DFT results

## trigonal TeP2O6F2 (P-3, trigonal), isolated sheet, 1 layer
HSE06+D3 results
ionization potential: 8.2 eV

## trigonal BiNa3 (P-3c1, trigonal), (0001) surface plane, 14.4 Å film
HSE12s+SOC results
ionization potential: 2.7 eV

## tetragonal Ga2In2BAs5 (I-4m2, tetragonal), (1 0 0) surface plane, 5.9 Å film
HISS results
ionization potential: 5.0 eV

## scheelite-type ZnSrF4, (0 0 1) surface plane, 11.6 Å film
r2SCAN meta-GGA results
ionization potential: 8.3 eV

## YHOSe (P21/m), (010) surface, 17.8 Å film
DFT (PBEsol) results
ionization potential: 4.8 eV

## SrN (C2/m), (001) surface, 6.6 Å film
HSE06 hybrid DFT results
ionization potential: 1.7 eV

## monoclinic ordered Cd0.25Zn0.75S0.75Te0.25 (Cm, monoclinic), (0 1 0) surface plane, 9.9 Å film
DFT (PBEsol) results
ionization potential: 5.5 eV

## AuGaS2 (Cc), (010) surface, 16.8 Å film
HISS results
ionization potential: 6.7 eV